{"formula": "triclinic manganese tetrafluoride", "sg": "No. 2", "xc": "r2SCAN+U", "formation energy [eV per atom]": -2.38, "experiment": "MnF4 (phase not stated): formation enthalpy = -1108 kJ/mol (298 K)"}
{"formula": "tetragonal LuNiC2", "sg": "No. 129", "xc": "r2SCAN", "formation energy [eV per atom]": -0.35}